DFT results

DFT-r2SCAN run on Pd₅AlTe₂ (palladium aluminum telluride) (space group I4/mmm) finished: modulus of rigidity (G) = 18 GPa, elastic modulus = 47 GPa
r²SCAN+rVV10 run on Ga₂CdSiP₄(110) surface (space group Pmn2₁) finished: E_surf = 0.80 J/m²
DFT-r2SCAN run on intermetallic Ca₂Ir₅Ga₂(112̄6) surface (space group R3̄m) finished: E_surf = 1.78 J/m²
DFT-r2SCAN run on Eu₆TeO₁₂(31̄2̄1) surface (space group R3̄) finished: E_surf = 1.02 J/m²
r²SCAN+D4 run on Te3SO12 (space group P21) finished: exfoliation energy (E_exf) = 16.8 meV/Å^2
r²SCAN+rVV10 run on Cs₂Cd₃S₄ (cesium cadmium sulfide) (space group Ccce), neutral Cd vacancy, in the cadmium-rich limit finished: ΔEf = 3.12 eV
DFT-PBEsol run on Ba2YNbO6 (space group Fm-3m) finished: bulk modulus = 148 GPa
DFT-r2SCAN run on Mg₆HfO₈ (magnesium hafnium oxide) (space group Fm3̄m) finished: volumetric mass density = 4.78 g/cc, decomposition energy (negative if stable) = 120 meV atom⁻¹, cohesive energy = 5.64 eV per atom
r²SCAN+rVV10 run on PbLu₆Bi₉Te₂₄ (lead lutetium bismuth telluride) (space group Cm) finished: E_f = -0.72 eV per atom
DFT-r2SCAN run on Ti2C (space group Fd-3m) finished: E_f = -0.75 eV per atom
HSE06 with spin-orbit coupling where it matters, at 300 K run on ordered Mg₀.₈Cd₀.₂O (space group R3̄m) finished: m*_DOS,e (HSE06) = 0.49 m_e
DD-r²SCANH with spin-orbit coupling run on tetragonal MoMgSr₂O₆ finished: excess of the smallest direct bandgap over the fundamental bandgap at the DD-r2SCANH level = 0.02 eV
RPBE run on β-AlCo(110) surface finished: energy of hydrogen adsorption with the revised Perdew–Burke–Ernzerhof (RPBE) functional = -0.59 eV
DFT-HSE06 run on Cu₂SrGeS₄ (space group P3₁21) finished: calculated bandgap energy = 2.49 eV [observed: Cu2SrGeS4 (trigonal): band gap 2.8 eV]
DFT-r2SCAN run on intermetallic La₃Mg₃Ni₂Cu(112̄0) surface (space group P6̄2m), without spin polarization finished: E_surf = 0.91 J/m²
DFT-r2SCAN run on RbTa3Mo6Si18N36 (space group P-6m2) finished: atomic volume = 13.0 Å³ per atom